Simulation summary

According to transition-state theory on HSE06-D3(BJ)//r2SCAN+rVV10, the etch step (*O)2(*SiH)SiF + HF(g) → (*O)2SiF2 + *SiH2 (HF breaking the Si-Si dimer bond; O inserted in two of its back bonds) on Si(100)-(2×1), with one H on each dimer atom (1.18 nm² cell) (remark: r2SCAN+rVV10 missed its lab check on barriers) has a base-10 logarithm of the forward rate per unoccupied site in s⁻¹, from the gas at 1 Torr, 25 °C of -21.1, a base-10 logarithm of the forward rate per unoccupied site in s⁻¹, from the gas at 1 Torr, 250 °C of -10.8, a base-10 logarithm of the forward rate per unoccupied site in s⁻¹, from the gas at 1 Torr, 600 °C of -5.2, a log10 of the rate constant (s⁻¹) from the adsorbed state at 25 °C of -15.2 and a log10 of the rate constant (s⁻¹) from the adsorbed state at 250 °C of -3.6.
At the transition-state theory on RPBE//r2SCAN+rVV10 level, the reaction O-Hf(C5H5)(NMe2)2* + H → O-Hf(C5H5)(NMe2)* + HNMe2 (ligand's removal by a hydrogen atom; following O-H* + HfCp(NMe2)3 → O-Hf(C5H5)(NMe2)2* + HNMe2; the grafted Hf is bonded to one O of the surface) on α-cristobalite SiO2(101) terminated by 4.9 non-geminal single silanol groups per nm² (1.63 nm² supercell) (remark: not checked against measurements) shows a log10 of the rate in s⁻¹ per unoccupied site for gas-phase reactant at 1 Torr crossing the barrier at 100 °C of 5.5, a log10 of the rate in s⁻¹ per unoccupied site for gas-phase reactant at 1 Torr crossing the barrier at 200 °C of 5.4, a log10 of the rate in s⁻¹ per unoccupied site for gas-phase reactant at 1 Torr crossing the barrier at 300 °C of 5.3 and a log10 of the rate in s⁻¹ per unoccupied site for gas-phase reactant at 1 Torr crossing the barrier at 400 °C of 5.2.
According to transition-state theory on HSE06-D3(BJ)//r2SCAN+rVV10, the etch step (*GeH)(*Si)2SiH + H2O(g) → (*GeH)(*Si)SiH(OH) + *SiH (H2O breaking the Si-Si back bond) on (100) surface of Si0.5Ge0.5 in the 2×1 reconstruction with one H at each end of every dimer (reactant geometry at Si: r(Si–H) = 1.49, r(Si–Si) = 2.35 and 2.36, r(Si–Ge) = 2.46 Å, scissile bond 2.36 Å, A_cell = 1.22 nm²) (remark: r2SCAN+rVV10 missed its lab check on barriers; one random arrangement of the alloy) has a log10 of the forward rate per vacant site (s⁻¹) from the gas at a reactant partial pressure of 1 Torr and 25 °C of -19.7, a log10 of the forward rate per vacant site (s⁻¹) from the gas at a reactant partial pressure of 1 Torr and 250 °C of -10.2, a log10 of the forward rate per vacant site (s⁻¹) from the gas at a reactant partial pressure of 1 Torr and 600 °C of -5.1, a log10 of the rate constant in s⁻¹ for reaction from the adsorbed state at 25 °C of -14.1 and a log10 of the rate constant in s⁻¹ for reaction from the adsorbed state at 250 °C of -3.6.
At the transition-state theory on r2SCAN+rVV10 level, the reaction Ge-H* + HfCl4 → Ge-HfCl3* + HCl (ligand exchange on a hydrogen-ended surface) on Ge(100)-2×1 with both atoms of every dimer capped by a single H (1.28 nm² supercell) (remark: not checked against measurements; the products lie above the transition state) shows a log10 of the rate in s⁻¹ per unoccupied site for gas-phase reactant at 1 Torr crossing the barrier at 100 °C of -11.3, a log10 of the rate in s⁻¹ per unoccupied site for gas-phase reactant at 1 Torr crossing the barrier at 200 °C of -8.6, a log10 of the rate in s⁻¹ per unoccupied site for gas-phase reactant at 1 Torr crossing the barrier at 300 °C of -6.7, a log10 of the rate in s⁻¹ per unoccupied site for gas-phase reactant at 1 Torr crossing the barrier at 400 °C of -5.4, a log10 of the rate constant in s⁻¹ from the adsorbed state at 100 °C of -6.4 and a log10 of the rate constant in s⁻¹ from the adsorbed state at 200 °C of -2.3.
At the transition-state theory on ωB97M-V//r2SCAN+rVV10 level, the ligand transfer F* + SiHCl(CH3)2 → Cl* + SiHF(CH3)2, which hands Cl to the added Zr atom (originally bonded to 6 F) on β-phase ZrF4(100) with a single added ZrF4 unit (1.54 nm² supercell) (remark: r2SCAN+rVV10 missed its lab check on barriers; a lower path may exist) shows a base-10 logarithm of the forward rate per unoccupied site in s⁻¹, from the gas at 1 Torr, 150 °C of -1.0, a base-10 logarithm of the forward rate per unoccupied site in s⁻¹, from the gas at 1 Torr, 250 °C of -0.9, a base-10 logarithm of the forward rate per unoccupied site in s⁻¹, from the gas at 1 Torr, 350 °C of -0.7, a log10 of the rate constant (s⁻¹) from the adsorbed state at 150 °C of 4.1, a log10 of the rate constant (s⁻¹) from the adsorbed state at 250 °C of 5.6 and a log10 of the rate constant (s⁻¹) from the adsorbed state at 350 °C of 6.6.
At the transition-state theory on rev-vdW-DF2//r2SCAN+rVV10 level, the etch step (*N)SnF3 + HF(g) → *NH + SnF4(g) (HF breaking the last Sn-N back bond; once the site has reacted with 2 HF; Sn in place of the reacting Si atom; the site also has a dative bond to *NH; the site also has a dative bond to *NH2) on β-Si3N4(0001) with 6.0 NH2 and 6.0 NH per nm² (1.50 nm² cell) (remark: r2SCAN+rVV10 missed its lab check on barriers; the products lie above the transition state) shows a log10 of the forward rate per vacant site (s⁻¹) from the gas at a reactant partial pressure of 1 Torr and 250 °C of -1.5, a log10 of the forward rate per vacant site (s⁻¹) from the gas at a reactant partial pressure of 1 Torr and 600 °C of 0.1, a log10 of the rate constant in s⁻¹ for reaction from the adsorbed state at 25 °C of -5.6, a log10 of the rate constant in s⁻¹ for reaction from the adsorbed state at 250 °C of 2.1 and a log10 of the rate constant in s⁻¹ for reaction from the adsorbed state at 600 °C of 6.2.